Task: estimate the DFT-PBEsol result for the HfTa6Mo2(001) surface (C2/m) (9.4 Å thick film).
Answer: E_vac − E_F 3.85 eV

Q: What does DFT (LDA) give for magnesium substituting for zinc in ScCo2ZnGe2 (P-3m1) (1/6 substitution) (remark: doubtful: it includes the strain energy of another functional's geometry)?
A: The substitution energy E_sub is 0.12 eV.

Q: What does DFT (LDA) give for the MgAgCu2(100) surface (I4/mmm) (5.8 Å thick film) (remark: doubtful: the k-mesh, or the interpolation on it, may be too coarse)?
A: The E_vac − E_F is 4.07 eV.

Task: estimate the TM result for zinc substituting for copper in CuF3 (P6322) (1/6 substitution) (remark: doubtful: the moment doesn't fit the electron count, so bands are partly filled on this k-mesh).
Answer: total spin magnetic moment of the cell 1.268 Bohr magnetons and largest single-site spin moment (m_max) 0.222 Bohr magnetons

Q: What does DFT-r2SCAN give for BaMnRhP2 (F222)?
A: The density of states N(E) averaged over approximately E_F ± 0.4 eV is 0.530 states/eV per atom.

Task: estimate the OFR2 result for the Au2Ag3In2(100) surface (C2/m) (9.6 Å thick film) (remark: doubtful: it includes the strain energy of another functional's geometry).
Answer: E_surf 0.83 J/m2

Q: What does DFT-PBEsol give for La5NO2S4 (C2/m)?
A: The formation energy from the elements is -2.58 eV per atom.

Task: estimate the v2-sregTM result for Sn3Te (P4/mmm).
Answer: density of states N(E) averaged over approximately E_F ± 0.2 eV 0.433 states/eV per atom

Q: What does DFT-PBEsol give for the Zn6InGa8(0001) surface (R-3) (9.4 Å thick film)?
A: The density of states N(E) averaged over approximately E_F ± 0.2 eV is 0.398 states/eV per atom.

Task: estimate the DFT-r2SCAN result for antimony substituting for zinc (site 1 of 2) in MgBeZn2Te4 (P3m1) (1/8 substitution).
Answer: total spin magnetic moment of the cell 1 Bohr magnetons and largest single-site spin moment (m_max) 0.369 Bohr magnetons

Q: What does DFT-PBEsol give for hafnium substituting for niobium in A15 Nb3Sn (1/24 substitution)?
A: The substitution energy E_sub is 0.05 eV.

Q: What does HSE12s give for TaW6Al (P4/mmm)?
A: The density of states N(E) averaged over approximately E_F ± 0.4 eV is 0.568 states/eV per atom.

Task: estimate the DFT-PBEsol result for Cs4Pb4I7Cl5 (Pm).
Answer: cell volume per atom 40.2 A^3/atom

Q: What does DFT-HSE06 give for antimony substituting for germanium in GaGe2Bi (I-42d) (1/16 substitution)?
A: The density of states N(E) averaged over approximately E_F ± 0.4 eV is 0.165 states/eV per atom.

Task: estimate the SCAN result for MgLaNi4 (F-43m).
Answer: density of states N(E) averaged over approximately E_F ± 0.4 eV 0.808 states/eV per atom

Task: estimate the r²SCAN+SOC result for Sb substituting for Si (5-fold site) in BaPdSi3 (I4mm) (1 in 15) (remark: doubtful: it includes the strain energy of another functional's geometry).
Answer: substitution energy E_sub -0.29 eV

Task: estimate the SG4 result for TaPt2SSe5 (Cm) (remark: doubtful: it includes the strain energy of another functional's geometry).
Answer: formation energy from the elements -0.46 eV per atom

Task: estimate the DFT-HSE06 result for Zr2MoO6 (C2/m).
Answer: magnetization M 0.22 μ_B/atom

Task: estimate the DFT-r2SCAN result for Ta4NbW3Ir2 (Amm2).
Answer: density of states N(E) averaged over approximately E_F ± 0.4 eV 0.635 states/eV per atom

Task: estimate the DFT-r2SCAN result for the Y3AgZn2(110) surface (P4/mmm) (5.0 Å thick film).
Answer: mean nearest-neighbour (NN) spacing 2.949 Å, slab thickness d between the centres of the outermost atoms 3.058 Å and minimum interatomic distance 2.922 Å

Q: What does HSE06+D3(BJ) give for a sheet of YPSe4 (P-1) (1 layer) (remark: doubtful: it includes the strain energy of another functional's geometry)?
A: The formation energy from the elements is -0.89 eV per atom.

Task: estimate the DFT-PBEsol result for Sc3InAl3N7 (Cm).
Answer: calculated largest E_g near the Fermi energy 1.408 eV and calculated energy gap between occupied and unoccupied states 1.408 eV

Task: estimate the DFT-HSE06 result for gallium substituting for indium (site 1 of 3) in ScInN2 (Pm) (1/6 substitution).
Answer: calculated largest E_g near the Fermi energy 2.506 eV and calculated energy gap between occupied and unoccupied states 2.506 eV

Q: What does DFT-HSE06 give for neutral krypton at an interstitial site in Hf6NS (P-31c) (32 atoms/cell)?
A: The density of states N(E) averaged over approximately E_F ± 0.4 eV is 0.355 states/eV per atom.

Q: What does DFT-r2SCAN give for a neutral selenium-on-scandium antisite defect (site 2 of 3) in Sc5AsSe4 (Immm) (30 atoms/cell)?
A: The density of states N(E) averaged over approximately E_F ± 0.4 eV is 0.407 states/eV per atom.

Task: estimate the SevenNet-0 (machine-learned potential) result for Zn3RuOs2F18 (P3).
Answer: Θ_D (elastic) 222.5 K

Q: What does DFT-HSE06 give for InAl4BAs6 (P3m1)?
A: The calculated largest E_g near the Fermi energy is 0.224 eV and the calculated energy gap between occupied and unoccupied states is 0.224 eV.

Task: estimate the DFT-PBEsol result for MgSc3Pd2 (P4/mmm).
Answer: elastic stiffness coefficient c33 84.03 GPa, elastic stiffness coefficient c44 45.21 GPa, isotropic Poisson ratio (VRH) 0.298, polycrystalline P-wave velocity 4.900 km s⁻¹, transverse elastic wave velocity in the polycrystal 2.630 km s⁻¹ and Θ_D (elastic) 327.8 K

Task: estimate the DFT-HSE06 result for the double perovskite Ba2YOsO6(110) surface (5.9 Å thick film) (remark: not the ground state).
Answer: magnetization M 0.30 μ_B/atom

Task: estimate the DFT-r2SCAN result for La2TiMn3B4 (C222) (remark: doubtful: it includes the strain energy of another functional's geometry).
Answer: formation energy from the elements -0.19 eV per atom

Q: What does DFT-r2SCAN give for a neutral Pt-on-Ir antisite in Ir2RhPt (P4/mmm) (32-atom cell)?
A: The average outward movement of the atoms coordinating the defect site is 0.021 Å and the maximum atomic displacement in the host lattice is 0.025 Å.

Q: What does PET-MAD-S 1.6 (machine-learned potential) give for Zn substituting for Pd in TiPdAu6 (C2/m) (1 in 4)?
A: The substitution energy E_sub is -0.04 eV.